Computed values

According to r²SCAN, a Nᵢ center in tetragonal MoNZr in No. 129 has a N binding energy (one added atom) of 0.54 eV, a relaxation volume Ω_rel of an interstitial nitrogen atom of 5.4 Å3 and a change in total magnetic moment of the cell on adding one N atom of 0.00 Bohr magnetons.